Q: What does BLYP give for intermetallic RuNi(101) (P4/mmm) (4.2 Å thin film)?
A: The electronic DOS in a window of about ±0.2 eV centered on the Fermi energy is 1.428 states/eV per atom.

Task: estimate the r²SCAN result for Ta₄InTe₄Se₄(001) (F4̄3m) (16.5 Å thin film).
Answer: electronic DOS in a window of about ±0.2 eV centered on the Fermi energy 0.415 states/eV per atom

Q: What does PBE give for TaSiAs(100) (P4/nmm) (7.0 Å thin film)?
A: The electronic DOS in a window of about ±0.2 eV centered on the Fermi energy is 0.626 states/eV per atom.

Q: What does PBEsol give for the (001) surface of Au3Cd2 (C2/m) (9.5 Å film)?
A: The electronic DOS in a window of about ±0.2 eV centered on the Fermi energy is 0.305 states/eV per atom.

Task: estimate the PBEsol result for full-Heusler ZrCo₂Sn(110) (6.6 Å thin film).
Answer: electronic DOS in a window of about ±0.2 eV centered on the Fermi energy 0.752 states/eV per atom, DOS spin polarization near EF -5.69 % and highest spin magnetic moment among all atomic sites 0.426 μB

Task: estimate the PBE result for rock-salt cadmium telluride(110) (8.6 Å thin film).
Answer: electronic DOS in a window of about ±0.2 eV centered on the Fermi energy 0.190 states/eV per atom

Q: What does r²SCAN give for TiGeSi (F222)?
A: The electronic DOS in a window of about ±0.2 eV centered on the Fermi energy is 0.341 states/eV per atom.

Task: estimate the LDA result for a (0001)-oriented surface of copper hafnium phosphide (Cu₂HfP₂) (P3̄m1) (12.2 Å thin film).
Answer: electronic DOS in a window of about ±0.2 eV centered on the Fermi energy 0.173 states/eV per atom

Q: What does PBE give for iridium zinc aluminum boride (Ir₄ZnAlB₄) (C2/m)?
A: The electronic DOS in a window of about ±0.2 eV centered on the Fermi energy is 0.220 states/eV per atom.

Q: What does PBE give for L11 NiCu(112̄0) (R3̄m) (8.8 Å thin film)?
A: The electronic DOS in a window of about ±0.2 eV centered on the Fermi energy is 1.076 states/eV per atom, the DOS spin polarization near EF is -53.12 % and the highest spin magnetic moment among all atomic sites is 0.448 μB.

Task: estimate the PBE result for rhombohedral antimony(0001) (14.7 Å thin film) (remark: doubtful).
Answer: electronic DOS in a window of about ±0.2 eV centered on the Fermi energy 0.113 states/eV per atom

Q: What does r²SCAN give for Si₃CGe₂ (Imm2)?
A: The electronic DOS in a window of about ±0.2 eV centered on the Fermi energy is 0.068 states/eV per atom.

Task: estimate the PBE result for intermetallic CoAl₅ (P2/m).
Answer: electronic DOS in a window of about ±0.2 eV centered on the Fermi energy 0.380 states/eV per atom

Task: estimate the PBEsol result for TiSe (Pnma).
Answer: electronic DOS in a window of about ±0.2 eV centered on the Fermi energy 0.537 states/eV per atom

Q: What does r²SCAN give for intermetallic HfIr₃(111) (Pm3̄m) (6.8 Å thin film)?
A: The electronic DOS in a window of about ±0.2 eV centered on the Fermi energy is 0.988 states/eV per atom.

Q: What does PW91 give for NbGeSb (P4/nmm)?
A: The electronic DOS in a window of about ±0.2 eV centered on the Fermi energy is 0.261 states/eV per atom.

Q: What does PBE give for a (100) slab of intermetallic Fe₄Co (approximately 11 Å thick, {211} in cubic notation)?
A: The electronic DOS in a window of about ±0.2 eV centered on the Fermi energy is 0.689 states/eV per atom, the DOS spin polarization near EF is -19.97 % and the highest spin magnetic moment among all atomic sites is 2.787 μB.

Q: What does WC give for intermetallic TaNb(110) (Pm3̄m) (7.0 Å thin film)?
A: The electronic DOS in a window of about ±0.2 eV centered on the Fermi energy is 1.169 states/eV per atom.

Q: What does PBE+D3(BJ) give for an ultrathin sheet of ZrPtSe₃Te (Cm) (1L nanosheet) (remark: doubtful: the k-mesh, or the interpolation on it, may be too coarse)?
A: The electronic DOS in a window of about ±0.2 eV centered on the Fermi energy is 0.253 states/eV per atom.

Q: What does PBEsol give for intermetallic NiCdSn₂(101̄0) (P3̄m1) (11.0 Å thin film)?
A: The electronic DOS in a window of about ±0.2 eV centered on the Fermi energy is 0.450 states/eV per atom.

Task: estimate the PBEsol result for the (110) surface of NbO (Pm-3m) (6.9 Å film).
Answer: electronic DOS in a window of about ±0.2 eV centered on the Fermi energy 0.751 states/eV per atom

Q: What does PBE give for the (001) surface of NiB (Cmcm) (7.4 Å film)?
A: The electronic DOS in a window of about ±0.2 eV centered on the Fermi energy is 0.336 states/eV per atom.

Task: estimate the rVV10 result for face-centered cubic palladium(001) (3.9 Å thin film).
Answer: electronic DOS in a window of about ±0.2 eV centered on the Fermi energy 2.061 states/eV per atom

Task: estimate the PBEsol result for intermetallic CoFe(112̄0) (R3̄m) (5.0 Å thin film) (remark: doubtful).
Answer: electronic DOS in a window of about ±0.2 eV centered on the Fermi energy 1.122 states/eV per atom and DOS spin polarization near EF -67.58 %

Q: What does PBE give for a (101)-oriented surface of Ba-122 (Ba122) (3.7 Å thin film) (remark: doubtful)?
A: The electronic DOS in a window of about ±0.2 eV centered on the Fermi energy is 0.875 states/eV per atom.

Q: What does PBE give for CaF2-type nickel disilicide(110) (9.6 Å thin film)?
A: The electronic DOS in a window of about ±0.2 eV centered on the Fermi energy is 0.269 states/eV per atom.

Q: What does revPBE give for manganese(111) (Fm3̄m) (18.2 Å thin film) (remark: doubtful)?
A: The electronic DOS in a window of about ±0.2 eV centered on the Fermi energy is 1.357 states/eV per atom.

Task: estimate the optB88-vdW result for yttrium niobium selenide (YNbSe₄) (P2/m).
Answer: electronic DOS in a window of about ±0.2 eV centered on the Fermi energy 0.183 states/eV per atom

Q: What does rSCAN give for a (110)-oriented surface of tungsten molybdenum silicide (WMoSi₄) (Cmme) (7.9 Å thin film)?
A: The electronic DOS in a window of about ±0.2 eV centered on the Fermi energy is 0.404 states/eV per atom.

Task: estimate the vdW-DF-C09 result for intermetallic W₅Mo₂ (C2/m).
Answer: electronic DOS in a window of about ±0.2 eV centered on the Fermi energy 0.505 states/eV per atom

Q: What does PBE give for the (010) surface of TaWGe2Si2 (Amm2) (9.3 Å film)?
A: The electronic DOS in a window of about ±0.2 eV centered on the Fermi energy is 0.588 states/eV per atom.

Q: What does PBEsol give for rock-salt InAs (Fm-3m)?
A: The electronic DOS in a window of about ±0.2 eV centered on the Fermi energy is 0.556 states/eV per atom and the mean magnitude of the group velocity on the Fermi surface is 8.607 10⁵ m/s.